Simulation summary

According to DFT-PBE, a neutral N vacancy (site 5 of 5) in Ga4Al2N5P in P3m1 (36-atom cell) has an electronic DOS in a window of about ±0.4 eV centered on the Fermi energy of 0.150 states/eV per atom.
At the PBE+rVV10L level, Ta incorporated on the Ti sublattice in AuCuSi4Ti2 in P-4m2, No. 115 (1 in 8) shows an electronic DOS in a window of about ±0.4 eV centered on the Fermi energy of 0.402 states/eV per atom.